Calculated properties

1. ordered Ge0.5Si0.5O2 (P1, no. 1), P1 ordered phase, 25% dissimilar pairs: DFT (PBE) configurational energy relative to the ordered C2 structure containing 75% unlike pairs -9.598 meV/atom